Calculations on the aqueous oxidation of the Si-Si bond of SiH3-SiH3 (a cluster model of silicon) by H2O2 (1 M etchant, +3 explicit H2O, multi-step oxidation) with B3LYP-D4/C-PCM (remark: this method missed its lab check) yield a Gibbs free energy increase at 25 °C between the two points that define the ωB97M-V barrier of 131.9 kJ mol⁻¹.

With B3LYP-D4/C-PCM, we obtain for the aqueous oxidation of the Ge-H bond of Ge(GeH3)F2-H (a cluster model of germanium) by HO2⁻ (3 further explicit waters, etchant at 1 mol/L, multistep oxidation) (remark: this method missed its lab check; ωB97M-V's barriers for Ge and SiGe are far above those from measured etch rates) a Gibbs free energy increase at 25 °C between the two points that define the ωB97M-V barrier of 100.3 kJ mol⁻¹.

With B3LYP-D4/C-PCM, we obtain for the aqueous cleavage of the Ti-N bond of Ti(NH2)3-NHTi(NH2)3 (a cluster model of a nitrogen-rich nitride of Ti) by HCl (3 further explicit waters, etchant at 1 mol/L, its parts already together, direct path with no adduct) (remark: this method missed its lab check; the metal has fewer neighbors than in many solids, so may react far more easily than its film; the metal may hold too few waters; ωB97M-V's barriers on metals are below measured ones; forms with a further bridge, which can be much lower, were left out) a Gibbs free energy increase at 25 °C between the two points that define the ωB97M-V barrier of 41.4 kJ mol⁻¹.

Calculations on the aqueous cleavage of the Si-O bond of Si(CH3)3-OSi(OH)3 (a cluster model of a silylated oxide or low-k film) by water (helped by H2PO4⁻) (3 further explicit waters, etchant at 1 mol/L, direct path with no adduct) with B3LYP-D4/C-PCM (remark: this method missed its lab check) yield a Gibbs free energy increase at 25 °C between the two points that define the ωB97M-V barrier of 104.6 kJ mol⁻¹.

Calculations on the aqueous cleavage of the B-O bond of [BF3-OH]⁻ by HF with H3O⁺ (3 further explicit waters, etchant at 1 mol/L, its parts already together, direct path with no adduct) with B3LYP-D4/C-PCM (remark: this method missed its lab check) yield a Gibbs free energy increase at 25 °C between the two points that define the ωB97M-V barrier of 88.3 kJ mol⁻¹.

Calculations on the aqueous cleavage of the Si-C bond of Si(OH)3-CH3 (a cluster model of a low-k organosilicate) by water (3 further explicit waters, in pure water, associative path) with B3LYP-D4/C-PCM (remark: this method missed its lab check) yield a Gibbs free energy increase at 25 °C between the two points that define the ωB97M-V barrier of 223.0 kJ mol⁻¹.

Calculations on the aqueous cleavage of the Si-O bond of Si(OSiH3)3-OH (a cluster model of SiO2) by HCl (3 further explicit waters, etchant at 1 mol/L, its parts already together, direct path with no adduct) with B3LYP-D4/C-PCM (remark: this method missed its lab check) yield a Gibbs free energy increase at 25 °C between the two points that define the ωB97M-V barrier of 86.6 kJ mol⁻¹.

Calculations on the aqueous cleavage of the Si-O bond of SiF3-OGe(OH)3 (a cluster model of SiGe's oxide) by water (helped by H3PO4) (associative attack at 1 molar etchant, with 3 more water molecules included explicitly) with B3LYP-D4/C-PCM (remark: this method missed its lab check) yield a Gibbs free energy increase at 25 °C between the two points that define the ωB97M-V barrier of 30.5 kJ mol⁻¹.

With B3LYP-D4/C-PCM, we obtain for the aqueous cleavage of the Si-O bond of Si(OH)-O at a corner of the cube Si8O12, whose other corners bear H (a cluster model of SiO2) by H3PO4 (associative attack at 1 molar etchant, with 3 more water molecules included explicitly) (remark: this method missed its lab check) a Gibbs free energy increase at 25 °C between the two points that define the ωB97M-V barrier of 74.4 kJ mol⁻¹.

With B3LYP-D4/C-PCM, we obtain for the aqueous cleavage of the Si-Si bond of SiH(SiH3)(OH)-SiH3 (a cluster model of silicon) by water (3 further explicit waters, in pure water, associative path) (remark: this method missed its lab check) a Gibbs free energy increase at 25 °C between the two points that define the ωB97M-V barrier of 113.0 kJ mol⁻¹.

Calculations on the aqueous cleavage of the Hf-O bond of Hf(OH)3-OTi(OH)3 (a cluster model of doped or mixed HfO2) by HF with H3O⁺ (3 extra explicit H2O, [preassociated etchant] = 1 M, via initial coordination of the entering group to the metal) with B3LYP-D4/C-PCM (remark: this method missed its lab check; rough, as its top isn't a saddle; the metal has fewer neighbors than in many solids, so may react far more easily than its film; the metal may hold too few waters; ωB97M-V's barriers on metals are below measured ones; forms with a further bridge, which can be much lower, were left out) yield a Gibbs free energy increase at 25 °C between the two points that define the ωB97M-V barrier of 58.9 kJ mol⁻¹.

Calculations on the aqueous cleavage of the Ti-N bond of Ti(NH2)3-NHTi(NH2)3 (a cluster model of a nitrogen-rich nitride of Ti) by water (3 further explicit waters, in pure water, hydrolysis) with B3LYP-D4/C-PCM (remark: this method missed its lab check; the metal has fewer neighbors than in many solids, so may react far more easily than its film; the metal may hold too few waters; ωB97M-V's barriers on metals are below measured ones; forms with a further bridge, which can be much lower, were left out) yield a Gibbs free energy increase at 25 °C between the two points that define the ωB97M-V barrier of 26.9 kJ mol⁻¹.